At the PBEsol+D3(BJ) level, CdZn2SeTe2 [#44] shows a calculated lowest direct bandgap of 0.799 eV.
According to B1WC, ScGaAlN3 [#44] has a calculated lowest direct bandgap of 3.251 eV.
At the HSE level, Al3NP2 [#21] shows a calculated lowest direct bandgap of 1.046 eV and a directional harmonic mean hole mass ⟨1/mh*⟩⁻¹ of 0.503 m_e.
According to GW (G₀W₀@r2SCAN), Al6PAs5 [#115] (at 4 GPa) has a calculated lowest direct bandgap of 2.174 eV.
According to GAM, Cs2Ba2BiSb [#115] has a calculated lowest direct bandgap of 0.475 eV.
At the HSE level, In2GaPAs2 [P3m1] shows a calculated lowest direct bandgap of 0.625 eV and a directional harmonic mean hole mass ⟨1/mh*⟩⁻¹ of 0.112 m_e.
At the HISS level, AsCl2Br [#1] shows a calculated lowest direct bandgap of 3.522 eV.
According to evGW0@r2SCAN, NaLiAg2HfS4 [P-42m] has a calculated lowest direct bandgap of 3.954 eV.
At the r2SCAN0 level, TlBiF6 [#166] shows a calculated lowest direct bandgap of 4.259 eV.
According to HSE06+D3(BJ), Hf2SnS5Te [#1] has a calculated lowest direct bandgap of 1.534 eV.
At the GGA-PBEsol level, NaSiH [#11] shows a calculated lowest direct bandgap of 0.336 eV.
According to HSE, In3Al2As5 [#160] ([0001] axis strained uniaxially by +1.5%) has a calculated lowest direct bandgap of 0.888 eV, an E_strained − E_unstrained of 2.050 meV/atom and an axial stress under uniaxial loading (tensile positive) of 1.672 GPa.
At the revM06 level, Na2TlInCl4 [#10] shows a calculated lowest direct bandgap of 5.178 eV.
According to LDA, Mg2Sn2Se3Te [#8] has a calculated lowest direct bandgap of 0.714 eV.
At the HISS level, Sn2SiGeO8 [I-4m2] shows a calculated lowest direct bandgap of 5.173 eV, a directional harmonic mean hole mass ⟨1/mh*⟩⁻¹ of 3.226 m_e, a Hill shear modulus of 92.66 GPa, an E_VRH of 247.0 GPa, a stiffness matrix element C11 of 427.2 GPa and a stiffness matrix element C12 of 110.5 GPa.
At the HSE level, MnPbO3 [#148] (remark: doubtful: it relaxed to a cell whose proportions differ from the given one's by over 8%) shows a calculated lowest direct bandgap of 3.619 eV and a largest atomic spin magnetic moment of 2.714 Bohr magnetons.